DFT results

Task: estimate the r²SCAN+rVV10 result for BaPt2BiSb (#11).
Answer: n(Ba 5p) per atom summed over filled states 6.0, E_F-referenced center of mass of the occupied Ba 5p partial DOS -13.62 eV, n(Pt 5d) per atom summed over filled states 9.2, E_F-referenced center of mass of the occupied Pt 5d partial DOS -3.30 eV, n(Bi 6s) per atom summed over filled states 1.8 and E_F-referenced center of mass of the occupied Bi 6s partial DOS -11.34 eV

Q: What does r²SCAN+rVV10 give for Ba2ThUS6 (P21/c)?
A: The n(Ba 5p) per atom summed over filled states is 6.0, the band center ε_5p − E_VBM of occupied Ba states is -13.11 eV, the n(Th 6d) per atom summed over filled states is 2.3, the n(Th 5f) per atom summed over filled states is 0.7, the band center ε_5f − E_VBM of occupied Th states is -2.29 eV and the n(U 6d) per atom summed over filled states is 2.4.

Task: estimate the r²SCAN result for ZnWO3F2 (#63).
Answer: n(F 2p) per atom summed over filled states 5.7 and band center ε_2p − E_VBM of occupied F states -2.78 eV

Task: estimate the r²SCAN result for BaAgAu2Zn2 (#164).
Answer: n(Zn 3d) per atom summed over filled states 10 and E_F-referenced center of mass of the occupied Zn 3d partial DOS -7.62 eV

Q: What does r²SCAN give for Mg5AuIn2 (#55)?
A: The n(Au 5d) per atom summed over filled states is 9.8, the E_F-referenced center of mass of the occupied Au 5d partial DOS is -5.06 eV, the n(In 5s) per atom summed over filled states is 1.7, the E_F-referenced center of mass of the occupied In 5s partial DOS is -5.61 eV, the n(In 5p) per atom summed over filled states is 3.3 and the E_F-referenced center of mass of the occupied In 5p partial DOS is -2.67 eV.

Task: estimate the r²SCAN result for Cu2F5 (C2/c).
Answer: n(Cu 3d) per atom summed over filled states 8.9, band center ε_3d − E_VBM of occupied Cu states -3.21 eV, n(F 2p) per atom summed over filled states 5.7 and band center ε_2p − E_VBM of occupied F states -3.71 eV

Task: estimate the r²SCAN+rVV10 result for Fr2PtBi2 (#63).
Answer: n(Pt 5d) per atom summed over filled states 9.2, band center ε_5d − E_VBM of occupied Pt states -1.96 eV, n(Bi 6s) per atom summed over filled states 1.8, band center ε_6s − E_VBM of occupied Bi states -10.35 eV, n(Bi 6p) per atom summed over filled states 3.7 and band center ε_6p − E_VBM of occupied Bi states -1.75 eV

Task: estimate the r²SCAN+U result for Ba3Np2VO9 (#9).
Answer: n(V 3d) per atom summed over filled states 3.1, band center ε_3d − E_VBM of occupied V states -2.13 eV, n(O 2p) per atom summed over filled states 4.9 and band center ε_2p − E_VBM of occupied O states -3.59 eV